According to HSE06 hybrid DFT, the (001) surface plane of triclinic C5H16Cl2MgO9P2 (P-1) (H termination above half a layer of H and H, from the bulk band edges) has an electron affinity of 1.0 eV.
At the r2SCAN+rVV10 level, the (10-10) surface plane of trigonal Cl6 In1 Na3 (P-31c) (half a layer of Na termination above 2 Cl, from the bulk band edges) shows an electron affinity of 2.9 eV.
According to HSE06 hybrid DFT, the (11-1) surface plane of β-Ni2P2O7 (2 O termination above P, from the bulk band edges) has an electron affinity of 5.0 eV.
According to HSE06 hybrid DFT, the (010) surface plane of orthorhombic Cs2 N12 Zn1 (Pca21) (Cs (out of Cs2N2) termination above half a layer of N, half a layer of N, half a layer of N, CsN2 (out of Cs2N2) and N, from the bulk band edges) has an electron affinity of -0.1 eV.
At the r2SCAN meta-GGA level, the (01-11) surface plane of trigonal Ga1 Ge1 H1 Sr1 (P3m1) (Ga termination above Sr, from the bulk band edges) shows an electron affinity of 3.1 eV.
At the r2SCAN+U level, the (110) surface of TaVO4 (I41md) (ending in 2 O over TaV, from the bulk band edges) shows an electron affinity of 5.1 eV.
According to r2SCAN meta-GGA, the (110) surface plane of monoclinic Cr1 O6 Y2 (C2/c) (O (out of 4 O) termination above O, Cr, O, 3 O (out of 4 O) and Y, from the bulk band edges) has an electron affinity of 6.1 eV.
According to HSE06 hybrid DFT, the (100) surface plane of orthorhombic O6 Sr1 Ta2 (Pnma) (2 O termination above Sr, from the bulk band edges) has an electron affinity of 2.9 eV.
At the r2SCAN meta-GGA level, the (10-11) surface plane of rhombohedral Al1 In3 O6 (R-3) (half a layer of In termination above O and InO2, from the bulk band edges) shows an electron affinity of 4.4 eV.
At the r2SCAN+rVV10 level, the (101) surface plane of monoclinic Bi1 In1 S3 (P21/m) (S termination above S and In, from the bulk band edges) shows an electron affinity of 4.7 eV.
At the HSE06 hybrid DFT level, the (001) surface plane of orthorhombic As1 Hg1 S3 Tl1 (Cmce) (Tl termination above AsS2, from the bulk band edges) shows an electron affinity of 2.9 eV.
According to HSE06 hybrid DFT, the (110) surface plane of orthorhombic Mg1 Sc1 Se4 Y1 (Imma) (half a layer of Mg termination above Se, from the bulk band edges) has an electron affinity of 3.9 eV.
According to HSE06 hybrid DFT, the (10-1) surface of NiP4O11 (P21/c) (ending in half a plane of O over half a plane of O, PO, P, PO, half a plane of O, 2 O, half a plane of O, 2 O, O, P, Ni, Ni, P, O, 2 O, 2 O, 2 O, 2 O, PO, P, PO, PO, P, PO, 2 O, 2 O, 2 O and 2 O, from the bulk band edges) has an electron affinity of 3.7 eV.
At the HSE06 hybrid DFT level, the (001) surface plane of monoclinic Ag1 O8 Rh1 S2 (C2/m) (half a layer of Ag termination above O, from the bulk band edges) shows an electron affinity of 3.5 eV.
According to r2SCAN+U, the (010) surface plane of triclinic Cr3 O8 Sr2 (P-1) (O termination above O and Sr, from the bulk band edges) has an electron affinity of 3.9 eV.
At the HSE06 hybrid DFT level, the (01-12) surface plane of rhombohedral As2 Ba1 Co2 O8 (R-3) (O termination above Co, from the bulk band edges) shows an electron affinity of 2.9 eV.
At the r2SCAN+rVV10 level, the (0001) surface plane of rhombohedral Mo2 O11 Ta2 (R-3m) (O termination above Mo, from the bulk band edges) shows an electron affinity of 5.9 eV.
At the r2SCAN meta-GGA level, the (110) surface plane of orthorhombic O5 Ta2 (Pbam) (O termination above O and Ta, from the bulk band edges) shows an electron affinity of 4.1 eV. In experiments on O5 Ta2 (phase not stated), the electron affinity is 3.3 eV.
At the HSE06 hybrid DFT level, the (100) surface of Cs3U2O6(PO4) (C2/c) (ending in O over O, O and CsUP, from the bulk band edges) shows an electron affinity of 2.5 eV.
At the HSE06 hybrid DFT level, the (101) surface plane of tetragonal Ag1 Al2 Cu1 Te4 (I-4) (Te termination above Al, from the bulk band edges) shows an electron affinity of 3.5 eV.
At the r2SCAN+rVV10 level, the (010) surface plane of monoclinic Cl1 In1 Te1 (P21/c) (Cl termination above In, from the bulk band edges) shows an electron affinity of 4.9 eV.
At the HSE06 hybrid DFT level, the (001) surface plane of monoclinic La2 O6 Rh1 Sr1 (P21/c) (O termination above O and SrRh, from the bulk band edges) shows an electron affinity of 2.1 eV.
At the HSE06 hybrid DFT level, the (110) surface plane of tetragonal Ba1 Te2 (I4/mcm) (half a layer of Te termination above Te, from the bulk band edges) shows an electron affinity of 3.7 eV.
At the r2SCAN meta-GGA level, the (100) surface of AgTeO2(NO3) (Pbcn) (ending in O over O and AgTeON, from the bulk band edges) shows an electron affinity of 4.3 eV.
At the HSE06 hybrid DFT level, the (001) surface of Sr2TmSbO6 (P21/c) (ending in 2 O over TmSb, from the bulk band edges) (remark: 4f levels left out) shows an electron affinity of 0.9 eV.
At the r2SCAN+U level, the (110) surface plane of tetragonal spinel ZnMn2O4 (half a layer of Zn termination above 2 O, from the bulk band edges) shows an electron affinity of 3.6 eV.
According to HSE06 hybrid DFT, the (110) surface plane of orthorhombic Al1 F5 Mn1 (Cmcm) (2 F termination above Al, from the bulk band edges) has an electron affinity of 1.7 eV.
According to HSE06 hybrid DFT, the (001) surface of GaTi2V2Se8 (Imm2) (ending in 2 Se over 2 Se and 2 V, from the bulk band edges) has an electron affinity of 5.2 eV.
According to r2SCAN meta-GGA, the (0001) surface of In6MoO12 (R-3) (ending in 3 O over 3 O and 3 In, from the bulk band edges) has an electron affinity of 4.5 eV.
According to HSE06 hybrid DFT, the (10-11) surface plane of trigonal Ba3 S2 Te1 (P-3m1) (half a layer of Ba termination above S, Ba and Te, from the bulk band edges) has an electron affinity of 1.8 eV.
According to r2SCAN meta-GGA, the (102) surface plane of tetragonal Ag2 Al1 Ga1 S4 (I-4) (S termination above Ag2GaAlS2, from the bulk band edges) has an electron affinity of 4.2 eV.
At the r2SCAN meta-GGA level, the (101) surface plane of tetragonal Ag1 Cu1 In2 S4 (I-4) (S termination above In, from the bulk band edges) shows an electron affinity of 5.1 eV.